C₁₆H₂₂O₈ (P-1); r²SCAN+D3(BJ); shear modulus (Hill average) 5.86 GPa; Young's modulus (Hill average) 15.00 GPa; Poisson's ratio (Hill average) 0.280
Ba₂LaSbO₆ (R-3), biaxially strained by -1% in the (0001) plane; PET-OMat-S (machine-learned potential); volume 16.4 Å³ per atom
AgZnSeH (R-3m), using the NaZnSeH cell parameters; M06; computed band gap 2.83 eV
Al3AsSb2 (Cm); PBEsol; mean distance from the Al site to its first shell of neighbours 2.967 Å